Simulation summary

Formula; Space group; System; Method; ΔE_f [eV]
delafossite AgInO2; -; neutral missing O atom, O-rich; r2SCAN meta-GGA; 3.5
LaCuOSe; P4/nmm, no. 129; neutral missing Cu atom, Cu-rich; r2SCAN meta-GGA; 0.0
BaSr2GaO4F; I4/mcm, no. 140; neutral missing F atom, F-rich; r2SCAN meta-GGA; 6.9
Rb2Cu(H2P2O7)2·2H2O; P-1; neutral Rb vacancy, Rb-rich; r2SCAN meta-GGA; 4.9
Fe7Ir; P4/mmm; neutral Fe vacancy, site 1b at 0 0 0.5, Fe-rich; r2SCAN meta-GGA; 1.8
MnNiP; P-62m, no. 189; neutral missing Mn atom, Mn-rich; r2SCAN meta-GGA; 0.9
Y2Cu2O5; Pnma, no. 62; neutral missing Cu atom, 4c site (0.41, 0.25, 0.88), under Cu-rich conditions; r2SCAN meta-GGA; 2.7
Ba3N; P63/mcm, no. 193; neutral missing Ba atom, Ba-rich; r²SCAN+rVV10; 1.1
M-YTaO4; -; neutral missing Ta atom, Ta-rich; r2SCAN meta-GGA; 14.5
rhombohedral CoZrF6; -; neutral missing Co atom, Co-rich; r²SCAN+U; 5.9
In3AlAs4; P-43m; neutral As vacancy, As-rich; r²SCAN+rVV10; 3.1
Mo2N; Pmmn; neutral N vacancy, N-rich; r2SCAN meta-GGA; 1.7
alpha-GaTe; -; neutral missing Te atom, under Te-rich conditions, 4i site with fractional coordinates 0.34, 0, 0.32; r²SCAN+rVV10; 2.6
Cs3CoBr5; I4/mcm; neutral Co vacancy, Co-rich; r²SCAN+U+rVV10; 3.7
Ga7AlO12; P-1; neutral O vacancy, site 2i at 0.12 0.88 0.62, O-rich; r2SCAN meta-GGA; 4.3
larnite (Ca2SiO4); -; neutral missing Si atom, Si-rich; r2SCAN meta-GGA; 12.1
SrCuP2O7; P21/c; neutral O vacancy, site 4e at 0.48 0.64 0.15, O-rich; r2SCAN meta-GGA; 4.1
rutile IrO2; -; neutral missing Ir atom, Ir-rich; r2SCAN meta-GGA; 3.9
Sn2MoO6; P42/mnm, no. 136; neutral missing O atom, 8j site at (0.31, 0.31, 0.33), O-rich conditions; r²SCAN+U; 4.8
Ba3Nb16O23; Cmmm, no. 65; neutral missing O atom, 4j site at (0, 0.1, 0.5), O-rich conditions; r2SCAN meta-GGA; 5.5
Pb2ZrTiO6; I4mm, no. 107; neutral missing Pb atom, Pb-rich; r2SCAN meta-GGA; 4.3
Zr4Zn2N; Fd-3m; neutral N vacancy, N-rich; r2SCAN meta-GGA; 4.6
CaRhO3; Cmcm, no. 63; neutral missing O atom, 8f position, fractional coordinates 0, 0.37, 0.55, oxygen-rich environment; r2SCAN meta-GGA; 3.1
NiPS3; R-3, no. 148; neutral missing P atom, P-rich; r²SCAN+rVV10; 2.3